Calculated properties

At the DFT-r2SCAN level, hydrogen diffusion in bulk face-centered cubic copper (remark: this method missed its lab check) shows a migration barrier of the interstitial H of 0.36 eV.

According to DFT-PBEsol, an iron adatom on palladium (111) (remark: the same calculation in r2SCAN+rVV10 missed its lab check on metal adatoms) has an adsorption energy from the free atom (negative if bound) of -4.646 eV.

At the rev-vdW-DF2 level, the reaction AlCpCl* → AlCl* + (Cp)* on Al/Cu-terminated θ-CuAl2(101) shows a Al-C distance in the transition state (breaking bond) of 2.67 Å, a magnitude of the transition state's imaginary frequency (rigid slab) of 60 cm-1, a net Bader charge on the adsorbate in the transition state of -0.28 e and a zero-point correction to the forward barrier of -0.03 eV.

According to LAK on r2SCAN geometries, an O atom (bonded to 2 Ga and 1 Zn; 3.22 Å from the defect) at interstitial H (charge -1; as a hydroxyl; nearest metals Ga at 2.5 Å, Ga at 2.8 Å, Ga at 2.8 Å, Ga at 2.8 Å and Zn at 3.2 Å) in Ga-Zn-O in the amorphous phase (Ga:Zn at. ratio 5:1) (remark: such values missed their lab check; a learned potential made the glass; metals trap two of the electrons) has a quadrupole coupling C_Q of ¹⁷O of 4.06 MHz.

According to DFT-HSE06, the V_Si–Ga_Si complex in Si (most favourable atomic arrangement for each defect charge) (remark: the spin is unsure; it may have changed its form) has a change in formation energy at -2% biaxial strain in the (001) plane in the most favourable orientation (charge -1, Fermi level at the valence band top) of -390 meV.

According to BEEF-vdW on rev-vdW-DF2 geometries, an ordered monolayer of the thiol C12H23F3S (R-SH → RS* + H*, R = 12,12,12-trifluorododecyl, H* on a surface anion) on bare (10-10)-oriented GaN surface (molecules packed at 4.06 per nm², 2 to a cell) (remark: not checked against measurements) has a reaction energy per molecule (from the uncoated surface and the gas, negative if favourable) of -3.19 eV.

At the r2SCAN on r2SCAN+rVV10 geometries level, a C atom (bonded to H and 2 C) of intact adsorbed acetylacetone (enol) on hydroxylated α-Al2O3(0001) (5.1 terminal OH/nm², 5.1 bridging OH/nm²) (at a coverage of 0.73/nm²) (remark: a bond of the surface opens) shows a Bader charge of C (ground state) of 0.11 e, a Bader charge of C (with the core hole, counting its charge) of -1.23 e and an adsorbate's gain of Bader electrons with the core hole (which overstates the charge transfer) of 0.12.

At the r2SCAN molecular dynamics level, a struck Al lattice atom in aluminum fluoride (AlF3) (α-AlF3, 6 F neighbours, 176-atom supercell at 0 K, PKA direction [1 -0.14 -0.86 -0.18], 22° from the closest bond direction, impact parameter 0.5 Å with the F atom 4.1 Å ahead, single trajectory at E_PKA = 56.3 eV) shows a potential energy over the perfect crystal's (at 3.37 fs) of 9.14 eV, a potential energy over the perfect crystal's (at 5.11 fs) of 18.98 eV, a potential energy over the perfect crystal's (at 7.07 fs) of 13.63 eV, a potential energy over the perfect crystal's (at 10.78 fs) of 15.24 eV, a potential energy over the perfect crystal's (at 16.58 fs) of 23.00 eV and a potential energy over the perfect crystal's (at 24.55 fs) of 21.62 eV.

At the ωB97M-V//ωB97X-D3(BJ) level, the product complex of the gas-phase silylation Rh(acac)(cod) + SiHCl3 → Rh(SiCl3)(cod) + Hacac (singlet; Hacac: acetylacetone (enol), acac: acetylacetonate, cod: 1,5-cyclooctadiene) (remark: not checked against measurements) shows an enthalpy at 298 K relative to the separated reactants of -16.4 kJ/mol.

At the PBE0-D3(BJ)//ωB97X-D3(BJ) level, Zr(N(CH3)2)4(g) + CH3(g) → Zr(CH3NCH2)(N(CH3)2)3(g) + CH4(g) (remark: the same calculation in ωB97M-V missed its lab check on activation energies) shows an activation enthalpy at 298 K (from separated reactants, doublet path) of 15.1 kJ/mol.

According to DFT-r2SCAN, an O atom (bonded to 1 Al at 1.76 Å and 2 Mo at 2.06 to 2.10 Å; 3.6 Å from the defect's centre; 1.9 Å into the amorphous Al2O3 from the electrode's outer plane) at interstitial C (in the electrode's outer plane) in a stack of amorphous Al2O3 between Mo(110) electrodes with 6.2 more O per nm² (remark: one small model of the interface; the stack has a lower, rebuilt form; includes a wider rearrangement of the stack) has a Bader charge of O (ground state) of -1.39 e and a gain of electrons on the atom with a core hole (in the bands within about 1 eV of the Fermi level) of -0.03.

At the r2SCAN+rVV10 level, a Mg atom (bonded to 6 C, and to F of the surface) of intact adsorbed MgCp2 on surface-fluorinated (-111)-oriented monoclinic HfO2 (fluorine areal density 18.3 nm⁻²) (at a coverage of 0.76/nm²) (remark: the surface is metastable, as it has a lower form; partly dissociated, with a bond stretched by over 18%; a bond of the surface opens) shows a shortest bond length Mg-C of 2.28 Å, a longest bond length Mg-C of 2.31 Å, a bond length Mg-F (to the surface) of 1.92 Å and a height above the adsorbate-free surface's top heavy atom of 1.9 Å.

At the r2SCAN + T-matrix and Boltzmann transport level, interstitial Si in beta-Ga2O3 (C2/m) (charge +4, no free-carrier scattering, 1e20 defects/cm³, axes b < c < a) (remark: this method missed its lab check on dopants that give free carriers; the defect's scattering is probably a little low; rough, as a distortion around the defect is nearly unstable) shows a lattice thermal conductivity at 300 K (along a) of 7.51 W/(m K), a lattice thermal conductivity at 300 K (along b) of 10.8 W/(m K) and a lattice thermal conductivity at 300 K (perpendicular to a and b) of 9.86 W/(m K).

At the rev-vdW-DF2 level, a bilayer of GaSe-type GaInS2 (S-In-Ga-S from the bottom) on PtSe2 in AbC BccB stacking (sites lettered from the bottom, anions in capitals, strained to a common lattice) (remark: not checked against measurements) shows an electrostatic potential step (vacuum above minus below) of 337.2 mV, an interlayer shear mode of rigid layers of 13.3 cm-1 and an interlayer breathing mode of rigid layers of 27.3 cm-1.

At the LAK on r2SCAN geometries level, an O atom (bonded to 1 In and 2 Zn; 2.04 Å from the defect) at an O vacancy (charge +2; the missing O was bonded to 1 In and 3 Zn; nearest metals Zn at 2.0 Å, Zn at 2.5 Å, In at 2.5 Å, Zn at 2.9 Å and Zn at 3.2 Å) in low-density a-InGaZnO4 model with ρ = 4.75 g·cm⁻³ (remark: such values missed their lab check; a learned potential made the glass) shows a quadrupole coupling C_Q of ¹⁷O of 4.45 MHz.

At the DFT-r2SCAN level, an O atom (bonded to 1 In and 3 Zn; 2.42 Å from the defect) at an O vacancy (charge +2; the missing O was bonded to 1 In and 3 Zn; nearest metals Zn at 2.0 Å, Zn at 2.2 Å, Zn at 2.5 Å, In at 2.6 Å and In at 3.3 Å) in amorphous In-Zn oxide (In:Zn = 1:5) (remark: such values missed their lab check; a learned potential made the glass) shows a quadrupole coupling C_Q of ¹⁷O of -1.93 MHz and a field-gradient asymmetry η of 0.40.

According to rev-vdW-DF2, the reaction CH3CHCHCH2* → CH2CHCHCH2* + H* on Rh(100) has a C-H distance in the transition state (breaking bond) of 1.36 Å, a magnitude of the transition state's imaginary frequency (rigid slab) of 479 cm-1, a net Bader charge on the adsorbate in the transition state of -0.09 e and a zero-point correction to the forward barrier of -0.12 eV.

According to DFT-r2SCAN, the Sn_Ge–As_Ge complex in Ge (at the measured lattice, charge +1, atom: Sn with 3 Ge at 2.58 to 2.59 Å and 1 As at 2.63 Å, part of the defect) has a Bader charge of Sn (ground state) of 0.43 e.

According to transition-state theory on HSE06-D3(BJ)//r2SCAN+rVV10, the reaction Sn-O-H* + InMe3 → Sn-O-InMe2* + CH4 (next cycle's ligand exchange; following O-H* + SnCl4 → O-SnCl3* + HCl and then O-SnCl3* + H2O → O-SnCl2(OH)* + HCl and then O-SnCl2(OH)* + H2O → O-SnCl(OH)2* + HCl and then O-SnCl(OH)2* + H2O → O-Sn(OH)3* + HCl; the grafted Sn is bonded to one O and one OH of the surface) on (101)-oriented alpha-cristobalite SiO2 with a silanol number of 4.9 OH/nm2 (all single silanols) (periodic cell with a 1.63 nm² cross section) (remark: r2SCAN+rVV10 missed its lab check on barriers; other bonds change too; the starting surface has a lower form) has a log10 of the rate of crossing the barrier in s⁻¹ (from the gas at 1 Torr, per free site, 100 °C) of 4.4, a log10 of the rate of crossing the barrier in s⁻¹ (from the gas at 1 Torr, per free site, 200 °C) of 3.3, a log10 of the rate of crossing the barrier in s⁻¹ (from the gas at 1 Torr, per free site, 300 °C) of 2.6, a log10 of the rate of crossing the barrier in s⁻¹ (from the gas at 1 Torr, per free site, 400 °C) of 2.2, a log10 of the rate constant of crossing the barrier in s⁻¹ (from the adsorbed state, 100 °C) of 4.4 and a log10 of the rate constant of crossing the barrier in s⁻¹ (from the adsorbed state, 200 °C) of 5.9.

At the HSE06-D3(BJ)//r2SCAN+rVV10 with a CCSD(T) cluster correction level, the etch step (*N)2(*NH)Sn(NH2) + HF(g) + H2O(g) → (*N)2(*NH)SnF + H2O(g) + NH3(g) (HF replacing NH2, with H2O as the proton's relay; Sn in place of the reacting Si atom) on β-Si3N4(0001) with 6.0 × 10¹⁴ NH2/cm² and 6.0 × 10¹⁴ NH/cm² (periodic slab with a lateral area of 1.50 nm²) (remark: r2SCAN+rVV10 missed its lab check on barriers) shows an overall barrier (largest rise from any state to a later one, desorption included) of 0.88 eV.

According to binary-encounter-Bethe (BEB) theory on G0W0 levels//ωB97X-D3(BJ), gaseous Mg(vinyl)2 (name: divinylmagnesium) (remark: not checked against measurements) has a total electron-impact ionization cross section at 70 eV of 14.0 Å², a total electron-impact ionization cross section at 100 eV of 13.2 Å², a total electron-impact ionization cross section at 200 eV of 10.1 Å², a total electron-impact ionization cross section at 500 eV of 5.74 Å² and a total electron-impact ionization cross section at 1000 eV of 3.43 Å².

At the DFT-r2SCAN level, an O atom (bonded to 1 In, 1 Ga and 2 Zn; 3.65 Å from the defect) at interstitial H (charge +1; as a hydroxyl; nearest metals Zn at 2.4 Å, In at 2.5 Å, In at 2.6 Å, In at 2.7 Å and In at 3.0 Å) in amorphous In-Ga-Zn oxide (In:Ga:Zn = 5:1:6) (remark: such values missed their lab check; a learned potential made the glass; the structure isn't a minimum in HSE06) shows a quadrupole coupling C_Q of ¹⁷O of -1.74 MHz and a field-gradient asymmetry η of 0.80.

At the HSE06 on r2SCAN geometries level, an In atom (bonded to 5 O and 1 H; to 6 O without the defect; 2.02 Å from the defect) at an O vacancy with one H 4.3 Å away (charge -1; as H on metal; the missing O was bonded to 2 In and 2 Zn; the metals nearest to the vacant site are In at 1.7 Å, Zn at 1.9 Å, Zn at 2.0 Å, Zn at 2.6 Å and Zn at 3.3 Å) in a-InGaZnO (In:Ga:Zn = 1:1:2) (remark: such values missed their lab check, which had only other elements; a learned potential made the glass; it may ionize in a larger cell; metals trap two of the electrons, and in HSE06 such forms are almost never as stable as charge +1; includes a lasting rearrangement of the glass) shows a quadrupole coupling C_Q of ¹¹⁵In of 208 MHz.

At the r2SCAN+rVV10 level, a top In atom (originally bonded to 3 O and 3 F) carrying 1 tfac (the surface has 1 F fewer; tfac = trifluoroacetylacetonate) on fluorinated bixbyite In2O3(111), with 3.4 F per nm² (1.78 nm² cell) (remark: a state may be metastable) shows a Bader charge of the In atom of 2.01 e, a total Bader charge of the ligands of -0.72 e, an outward displacement of the In atom of 0.01 Å, a length of the In atom's shortest bond to the surface of 2.09 Å and a number of the In atom's remaining bonds to the surface of 5.

According to harmonic transition-state theory on rev-vdW-DF2, the reaction HCOOH* → CHOH* + O* on Ru(0001) precovered with 0.6 cymene per nm² (1.59 nm² cell, cymene: p-cymene) (remark: this method missed its lab check on clean surfaces' barriers; an adsorbed state may be short-lived) has a log10 of the backward rate constant in s⁻¹ (300 °C, per site at unit coverages) of 3.4.

According to binary-encounter-Bethe (BEB) theory on G0W0 levels//ωB97X-D3(BJ), gaseous ZrCl(NH2)3 (name: triamidochlorozirconium) (remark: not checked against measurements) has an electron-impact ionization rate coefficient (Maxwellian electrons, kT = 2 eV) of 5.4e-16 m³/s, an electron-impact ionization rate coefficient (Maxwellian electrons, kT = 3 eV) of 4.2e-15 m³/s, an electron-impact ionization rate coefficient (Maxwellian electrons, kT = 5 eV) of 2.6e-14 m³/s and an electron-impact ionization rate coefficient (Maxwellian electrons, kT = 10 eV) of 1.3e-13 m³/s.

At the PBEsol on rescaled r2SCAN geometries level, cleavage on the (001) plane of TiGe2 (Fddd) (C54 structure, axes b < a < c, cut between atomic planes 2.19 Å apart, with Ti and Ge outermost on both sides) (remark: not checked against measurements) shows a rigid work of separation (both faces together, unrelaxed) of 3.64 J/m² and a peak traction (in rigid separation, estimated at r2SCAN's peak opening) of 29.0 GPa.

According to r2SCAN-D4/SMD//B3LYP-D4, the oxidative attack of H2O2 on the Ge–Si bond of the Ge(SiH3)(OH)F–SiH3 cluster model of SiGe in water (3 additional explicit water molecules, 1 M etchant, stepwise oxidation) (remark: this method missed its lab check; rough, as its top isn't a saddle; ωB97M-V's barriers for Ge and SiGe are far above those from measured etch rates) has a Gibbs energy barrier at 25 °C (largest rise from the reactants or any minimum reached first) of 58.3 kJ/mol and a log10 of the Eyring rate per bond in s⁻¹ (25 °C, 1 mol/L of etchant) of 2.6.

At the HSE06-D3(BJ)//r2SCAN+rVV10 level, the reaction Zr* + 4 F* + 3 Si(CH3)3(OCH3)(g) → Zr vacancy + ZrF(OCH3)3(g) + 3 SiF(CH3)3(g) at a top Zr atom (originally bonded to 6 F; already out on the surface, 6.4 Å from its lattice site) on surface-fluorinated monoclinic ZrO2(-111) (F coverage: 18.0 atoms/nm²) (1.33 nm² cell of a rebuilt version of the surface) (remark: r2SCAN+rVV10 missed its lab check on which materials etch; the surface has many rebuilt forms, and lower ones may exist; the surface is metastable, as it has a lower form) shows an overall reaction energy per atom removed of 2.14 eV.

According to DFT-r2SCAN, the (111) surface of ZrN (Fm-3m) (15.9 Å slab, relaxed in the 1×1 cell, cut between atomic planes 1.32 Å apart, with N outermost on one side and Zr on the other, on the side cut with N outermost, for the N atom 2.44 Å below the outermost atom) (remark: r2SCAN probably overstates the clean faces' magnetism) has an outward displacement from the bulk site of -0.11 Å, a lateral displacement from the bulk site of 0.00 Å, a Bader charge of -1.85 e, a shortest N-Zr distance of 2.227 Å and an atomic magnetic moment of 0.00 μB.

At the DFT-r2SCAN level, Fd-3m diamond doped to a level of 1.4×10²¹/cm³ by replacing 0.781% of its C with Sb (periodically repeated neutral dopants, lattice constants fixed at the undoped r2SCAN values) (remark: not checked against measurements) shows a calculated change in the band gap from the dopants' lattice strain alone of -0.059 eV.

At the r2SCAN with semicore states level, an O atom (bonded to 1 In and 3 Zn at 1.98 to 2.27 Å) in In-Zn-O in the amorphous phase (In:Zn at. ratio 1:3) (quenched sample no. 5, free of defects) (remark: such values missed their lab check; a learned potential made the glass) shows a quadrupole coupling C_Q of ¹⁷O of -2.22 MHz.